Computed values

RPBE at r2SCAN's lattice predicts that a pair made of interstitial nitrogen and a gallium substitutional on aluminum in wurtzite aluminum nitride (P6_3mc) (charge -3, C1 but nearly Cs symmetry, local vibrational mode: the only one found about its light atoms, mainly a stretch of Al-N) has a vibrational frequency in the harmonic approximation of 946 1/cm.

PBEsol on r2SCAN geometries gives a niobium substitutional on copper in copper dialuminide (I4/mcm) (remark: not checked against measurements) a heat of solution of niobium (references: bulk Nb and bulk Cu) of 1.85 eV.

HSE06 gives a pair made of a phosphorus vacancy defect and a magnesium substitutional on gallium in zinc-blende gallium(III) phosphide (charge +1, spin 1/2, about C3v symmetry, nucleus: Ga with 3 P at 2.32 Å, with the most spin, mean of 3 alike) (remark: this charge is never the stable one; the isotropic part lacks core polarization) a gallium-69 contact hyperfine constant of 54.6 MHz and a b(⁶⁹Ga) (axial hf term, A∥ = a + 2b) of 30.1 MHz.

PBEsol on HSE06 geometries predicts that a pair made of a scandium substitutional on silicon and a gallium substitutional on silicon in 4H-silicon carbide (4H polytype, charge -1, spin 1/2, on the hexagonal site of Si and the quasi-cubic site of Si, about Cs symmetry, nucleus: Si with 4 C at 1.87 to 1.89 Å, 4.51 Å from the atom with the most spin, mean of 2 alike) has a Voronoi atomic spin population ρ of 0.008 electrons.

r2SCAN predicts that a Zn atom (bonded to 4 O; 3.54 Å from the defect) at an O vacancy holding two H (charge +2; as one H on metal and a hydroxyl; the missing O was bonded to 1 In and 3 Zn; nearest metals Zn at 1.7 Å, In at 1.9 Å, Zn at 2.2 Å, Zn at 2.7 Å and In at 3.3 Å) in amorphous indium-zinc oxide (1:2 In:Zn) (remark: not checked against measurements; a learned potential made the glass; without the cell's charged background, about 0.2 eV higher per unit of positive charge; with the core hole its sign may differ) has an initial-state contribution to the Zn 1s binding energy shift from the average over Zn atoms in the defect-free film of 0.24 eV and a Zn 1s binding energy shift without final-state effects, relative to the same atom in the absence of the defect of 0.24 eV.

rev-vdW-DF2 gives the band of the symmetric Mo-N stretch of NH bonded to C and two Mo (mixed with the skeletal bend at C bonded to two C, Mo and N; one mode per cell) at the reacting site after the step aniline → NHPh* + H* (aniline dissociates at a bond to H) on adsorbate-free Mo(110) (cell area 1.1 nm²) (remark: such values missed their lab check in r2SCAN+rVV10; the product may have lower forms) a vibrational frequency in the harmonic approximation of 394 1/cm.

DLPNO-CCSD(T)/CBS//B3LYP-D4 plus ωB97M-V/SMD solvation gives Si-N bond breaking by 2 HF (aqueous, Si3N4 cluster model Si(NH2)(OH)2-NH2) (3 additional explicit water molecules, 1 M preassociated etchant, alternative associative pathway, not the lowest path found) (remark: this method missed its lab check; ωB97M-V's Si-N barriers are far below those from measured etch rates) an activation free energy at 25 °C (largest rise from the reactants or any earlier minimum) of 48.6 kJ mol⁻¹.

PBEsol predicts that a lone Sb ad-atom on Pd(100) (remark: the same calculation in r2SCAN+rVV10 missed its lab check on barriers) has an adatom migration barrier for hopping in the most favourable direction of 1.237 eV and a surface exchange barrier of 1.022 eV.

HSE06 gives a Si atom (bonded to 1 O at 1.65 Å and 3 N at 1.72 to 1.76 Å; 3.0 Å from the defect's centre; 1.8 Å into the amorphous Si3N4 from the interface) at an N dangling bond (backed by two Si) with Se in place of the N (charge 0; 4.2 Å into the amorphous Si3N4 from the interface) in a stack of Si3N4 capped with SiO2 (remark: one small model of the interface) a ground-state IAO charge of Si of 1.54 e.

RPBE//rev-vdW-DF2 gives CoCl2_ad on the CoAl(110) facet terminated by both Al and Co in the presence of 14.3 preadsorbed aluminum atoms per nm² (surface cell area 0.91 nm²) (remark: the same calculation in rev-vdW-DF2 missed its lab check on clean surfaces; an adsorbed state may be short-lived; it may split as it lands) an adsorbate binding energy (negative = attractive) of -3.60 eV.

transition-state theory on ωB97M(2)//PBE0-D3(BJ) gives the gas-phase reaction Cr(Me-amd)3 + H2O → Cr(OH)(Me-amd)2 + HMe-amd (Me-amd: N,N'-dimethylacetamidinato) (remark: not checked against measurements; the saddle lies below the separated products; a lower saddle may have been missed; the barrier from the reactants' complex may be much higher) a log10 k_eff (s⁻¹) per molecule at 100 Pa co-reactant pressure and 200 °C of -1.7, a log10 k_eff (s⁻¹) per molecule at 100 Pa co-reactant pressure and 300 °C of -1.0 and a log10 k_eff (s⁻¹) per molecule at 100 Pa co-reactant pressure and 400 °C of -0.6.

RPBE on rescaled r2SCAN geometries predicts that a free-standing 1.2 nm diameter [100] nanowire of tantalum phosphide (I4_1md) (wire stoichiometry Ta12P12, 24 atoms in the 1D unit cell, temperature 300 K, axial current flow) (remark: not checked against measurements; functionals differ widely on its moments; another spin state competes) has a ballistic conductance of 5.14 G₀, a Sharvin conductance per unit area of 0.345 ×10¹⁵ S/m², a ballistic conductance per unit area relative to bulk of 6.84, a relative conductivity σ/σ_bulk (constant-τ approximation, same τ for both) of 3.31 and a relative contribution of the higher-conductance spin channel to the ballistic conductance of 54 %.

r2SCAN gives Al on the Si site at the tetragonal MoSi2(110)/O-terminated α-quartz SiO2(0001) coincidence interface (one solute per 1.59 nm² of interface, lattice-matched at 9:7 surface cells with a 19° twist, mismatch strain of 4.4% and 4% taken up by SiO2) (remark: not checked against measurements; an idealized interface, with no sites tried inside the SiO2; the partner has distorted) a min E_seg vs. substitutional solute in bulk MoSi2 (E_seg < 0: segregation favored) of -0.88 eV.

HSE06 on r2SCAN geometries predicts that an O atom (bonded to 1 In and 3 Zn; 3.43 Å from the defect) at an O vacancy (charge 0; the missing O was bonded to 2 In and 2 Zn; nearest metals In at 1.6 Å, Zn at 1.8 Å, In at 2.3 Å, Zn at 2.5 Å and Zn at 3.4 Å) in amorphous In-Ga-Zn oxide (In:Ga:Zn = 2:1:3) (remark: such values missed their lab check; a learned potential made the glass) has a ¹⁷O quadrupolar coupling constant C_Q of 1.65 MHz.

PBEsol ΔSCF on r2SCAN+rVV10 geometries predicts that an O atom (in C7H12HfNO; bonded to H and Hf, and to La of the surface; accepting an H bond from O) of the adsorbed product of the step O-Hf(C5H5)(NMe2)2* + H2O → O-Hf(C5H5)(NMe2)(OH)* + HNMe2 (earlier: HfCp(NMe2)3 binds at O-H and loses NMe2 as HNMe2) on hydroxylated hexagonal La2O3(0001), with 10.0 OH per nm² (coverage 0.83 per nm²) (remark: its lab check passed, but had no case like this; one of several forms of this termination; the surface is metastable, as it has a lower form; the substrate's O line converged slowly; the product may have lower forms; a little less sure, as it converged slowly) has a ΔBE(O 1s) vs. the substrate peak of 2.71 eV.

harmonic transition-state theory on rev-vdW-DF2 predicts that H2O2* dissociating to OOH* + H* on Ir(111) at 2.5 Me-amd/nm² (1.61 nm² cell, Me-amd: N,N'-dimethylacetamidinate) (remark: this method missed its lab check on clean surfaces' barriers; any barrier to entering the layer is left out) has a decadic logarithm of the reactive sticking coefficient at 300 °C in the absence of blocking by the layer of 0.0.

collision-limit rate theory on ωB97M-V//ωB97X-D3(BJ) gives the homogeneous gas reaction in which TiHF3 and BH3 swap ligands to yield TiH2F2 and BH2F (remark: not checked against measurements; no saddle was found, and the real rate may be far lower; the pair may be trapped as a complex) a log10 P_rxn per collision (upper limit, 100 °C, high-P limit) of -8.1, a log10 P_rxn per collision (upper limit, 200 °C, high-P limit) of -6.2, a log10 P_rxn per collision (upper limit, 300 °C, high-P limit) of -5.0 and a log10 P_rxn per collision (upper limit, 400 °C, high-P limit) of -4.1.

r2SCAN predicts that a Ga atom (bonded to 4 O; 3.41 Å from the defect) at an O vacancy (charge 0; the missing O was bonded to 1 Ga and 2 Zn; nearest metals Zn at 1.3 Å, Ga at 1.6 Å, Zn at 2.2 Å, Zn at 3.4 Å and Ga at 3.4 Å) in amorphous gallium-zinc oxide (1:2 Ga:Zn) (remark: not checked against measurements; a learned potential made the glass; with the core hole its sign may differ) has an initial-state contribution to the Ga 1s binding energy shift from the average over Ga atoms in the defect-free film of -0.49 eV and a Ga 1s binding energy shift without final-state effects, relative to the same atom in the absence of the defect of -0.30 eV.

PBEsol gives B1 CaO with 1 substitutional Sr on the Ca sublattice per 16-formula-unit supercell (stress-free, space group Im-3m, pseudocubic axes a ≤ b ≤ c, single domain at 0 K and fixed strain) (remark: not checked against measurements) a dielectric constant along c between fields of ±1 MV/cm of 16.5, a P_c(E_c = 1 MV/cm) − P_c(0) for a field along c of 1.37 μC/cm2 and a stored energy density at 1 MV/cm along the c axis of 0.69 J/cm³.

HSE06+D3(BJ)//r2SCAN+rVV10 gives Nb_1 on clean GaN(10-10) (adsorbed without reacting with the surface) (remark: the same calculation in r2SCAN+rVV10 missed its lab check; the intact adatom is only metastable) a single-atom adsorption strength relative to the gas-phase atom (higher = more strongly bound) of 4.67 eV.

r2SCAN ΔSCF on r2SCAN+rVV10 geometries predicts that a C atom (in C10H16, which has no bond to the surface; bonded to H and 3 C) of reacted Sr(C5Me5)2 (split into C10H15Sr (on O) and C10H16 (with H from the slab, with no bond to the surface)) on α-cristobalite SiO2(101) surface with 4.9 single silanol groups per nm² (surface coverage 0.61 nm⁻²) (remark: not checked against measurements; other products may be lower) has a core-level C 1s binding-energy shift (relative to C bonded to 3 C and Sr in gaseous Sr(C5Me5)2) of 1.25 eV, an initial-state part of the C 1s shift (relative to C bonded to 3 C and Sr in gaseous Sr(C5Me5)2) of 1.21 eV and a final-state (screening) part of the C 1s shift (relative to C bonded to 3 C and Sr in gaseous Sr(C5Me5)2) of 0.04 eV.

r2SCAN-D4/SMD//B3LYP-D4 gives bond-breaking attack by water, assisted by H2NCH2CH2NH2, on the Si–C bond of the low-k SiOCH model cluster Si(OH)F2–CH3 in the aqueous phase (3 extra explicit H2O, [etchant] = 1 M, associative pathway) (remark: this method missed its lab check; the change with temperature is unreliable) a log10 of the per-bond transition state theory rate in s⁻¹ at 80 °C in 1 M etchant of -6.9.

transition-state theory on ωB97M-V//r2SCAN+rVV10 gives the reaction Si-H* + Si2Cl6 → Si-Si(SiCl3)Cl2* + HCl (ligand exchange on a hydrogen-ended surface; SiCl3 = trichlorosilyl) on Si0.5Ge0.5(100)-(2×1) slab whose dimer atoms each carry one H (1.22 nm² surface cell) (remark: not checked against measurements; one random arrangement of the alloy) a log10 of the reaction rate per free site in s⁻¹ from the gas at 1 Torr and 100 °C of -18.3, a log10 of the reaction rate per free site in s⁻¹ from the gas at 1 Torr and 200 °C of -14.3, a log10 of the reaction rate per free site in s⁻¹ from the gas at 1 Torr and 300 °C of -11.6, a log10 of the reaction rate per free site in s⁻¹ from the gas at 1 Torr and 400 °C of -9.7, a common logarithm of the rate constant in s⁻¹ for the adsorbed reactant to cross the barrier at 100 °C of -13.9 and a common logarithm of the rate constant in s⁻¹ for the adsorbed reactant to cross the barrier at 200 °C of -8.2.

r2SCAN+rVV10//rev-vdW-DF2 gives Ni(CO)4 adsorbed on (111)-oriented, Ni/Si-terminated NiSi after prior adsorption of 2.6 N(CH3)2 per nm² (surface cell area 1.16 nm²) (remark: the same calculation in rev-vdW-DF2 missed its lab check on clean surfaces; an adsorbed state may be short-lived; it binds differently on the clean surface) a weakening of adsorption relative to the clean surface (positive if weaker) of 1.09 eV.

r2SCAN-D4/SMD//B3LYP-D4 gives Si–O scission (cluster: Si(CH3)3-OSiH3, model for: low-k SiCOH, etchant: aq. H3PO4 with H3O⁺) (3 extra explicit H2O, [preassociated etchant] = 1 M, direct route, no adduct) (remark: this method missed its lab check) an activation free energy at 25 °C (largest rise from the reactants or any earlier minimum) of 101.0 kJ mol⁻¹ and a log10 of the Eyring rate constant per bond (s⁻¹) at 25 °C and 1 M preassociated etchant of -4.9.

transition-state theory with Eckart tunneling on r2SCAN-D4//ωB97X-D3(BJ) predicts that the gas-phase reaction CoCp(CO)2 + SiF(OSiH3)3 → CoF(CO)2 + Si(OSiH3)3(cyclo[CHCHCHCHCH]) (second reactant: a molecular model of a fluoride; surface modeled: silica) (remark: not checked against measurements; another of the model's groups binds in the highest saddle, which may lie too low; needs a change of spin, so may be far slower; another path, which needs no crossing of spins, may set the rate) has a log10 k (k in cm³ molecule⁻¹ s⁻¹, 100 °C, triplet path, high-pressure limit) of -45.5, a log10 k (k in cm³ molecule⁻¹ s⁻¹, 200 °C, triplet path, high-pressure limit) of -39.1, a log10 k (k in cm³ molecule⁻¹ s⁻¹, 300 °C, triplet path, high-pressure limit) of -35.0 and a log10 k (k in cm³ molecule⁻¹ s⁻¹, 400 °C, triplet path, high-pressure limit) of -32.1.

rev-vdW-DF2 gives an ordered monolayer of the carboxylic acid C12H22O2 (R-COOH → RCOO* + ½ H2, R = undec-10-enyl) on bare Ru(0001) substrate (surface density 5.29 molecules per nm², 1 in each cell) (remark: this kind of calculation missed its lab check; such tilts were far too large) a tilt angle of the tails relative to the surface normal of 8 degrees.

harmonic transition-state theory on optB88-vdW//rev-vdW-DF2 gives the reaction Al(N(CH3)2)2(hfac)* → Al(N(CH3)2)2* + hfac* on Al/Cu-terminated η2-CuAl(001) (axes b < c < a) (hfac: hexafluoroacetylacetonate) (remark: the same calculation in rev-vdW-DF2 missed its lab check on barriers; the barrier may be too low, as DFT didn't follow the whole path) a decadic logarithm of the forward rate coefficient in s⁻¹ at 200 °C of 3.9, a decadic logarithm of the forward rate coefficient in s⁻¹ at 300 °C of 5.4, a decadic logarithm of the forward rate coefficient in s⁻¹ at 400 °C of 6.5, a lg(k_rev/s⁻¹) at 300 °C, site-normalised, unit coverages of 7.2 and a common logarithm of the reaction probability per molecule striking the surface from the gas at 300 °C of 0.0.

DD-RSH-CAM predicts that a rhodium substitutional on tantalum in anosovite-type tantalum(V) nitride (8f position, CN = 6 (N), average neighbour distance 2.09 Å) (remark: less sure for a partly filled d or f shell; a charge may not be stable; an unsure finite-size correction) has a transition level (5+/4+) above E_v of 0.24 eV and a transition level (5+/4+) below E_c of 2.07 eV.

r2SCAN+rVV10 gives a BaTiO3(001) thin-film capacitor (polar tetragonal P4mm phase) with O-terminated IrO2(110) electrodes at zero bias (short circuit) (11 cation planes thick, ending in BaO, rutile IrO2 strained to fit the film, single domain, polarity named as it started, at the interface that the polarization points toward) (remark: not checked against measurements; the film didn't stay uniform, so its phase and any polarization are only the starting ones; an interface reacted) a d_int (last cation plane of the film to first plane of the electrode) of 2.00 Å, an electrode rumpling (first atomic layer) of 0.04 Å, an electrode Bader charge (half nearest the interface) of -1.83 e/nm², an average net Bader charge of the outermost O in the film of -1.17 e and a height of the film's outermost O atom relative to its last cation plane of 1.07 Å.

r2SCAN+rVV10 predicts that a ferroelectric o-phase (Pca21) Hf0.5Zr0.5O2 (001) layer between two grounded Ta-terminated TaN (111) contacts (8 cation planes thick, ordered alloy, rock-salt TaN strained to fit the film, abrupt single-domain model, polarization counted from cubic fluorite, with 1/2 O added and 1/2 H added for each outermost cation at its top interface, polarized away from the top interface, planes counted from the interface that the polarization points away from) (remark: not checked against measurements; an electrode reconstructed) has a plane-resolved DOS at E = E_F in cation plane no. 7 of 0.0066 per eV per cation and a plane-resolved DOS at E = E_F in cation plane no. 8 of 0.16 per eV per cation.

PBEsol on r2SCAN+rVV10 geometries predicts that a hexagonal wurtzite Al0.67Sc0.33N(0001) slab between the Ti-terminated (111) surfaces of two TiN electrodes shorted together (8 cation planes thick, ordered alloy with zigzag chains of the rarer cation, rock-salt TiN strained to fit the film, single domain, with Y in place of all the outermost cations at its top interface, polarized away from the top interface) (remark: the same calculation in HSE06 missed its lab check; the electrode is strained by up to 5.6%; carriers spilled into the film in r2SCAN+rVV10, so barriers and fields reflect a pinned band edge, not the interface) has an n-type Schottky barrier with polarisation pointing away from the interface of -0.71 eV, a Φ_n (P pointing toward the interface) of 1.65 eV, a hole barrier Φ_h at the interface with negative bound polarization charge of 3.75 eV and an E_F − E_V at the interface that the polarisation points towards of 1.39 eV.